PET-MAD-S 1.6 (machine-learned potential) predicts that RbY2TlSe4 (P-6m2) has a c44 of 21.85 GPa, a Voigt-Reuss-Hill Poisson ratio ν_VRH of 0.243, a longitudinal sound speed in the polycrystalline material of 3.599 km/s, a transverse sound velocity v_t of the polycrystalline aggregate of 2.097 km/s and a θ_D from elastic constants of 222.9 K.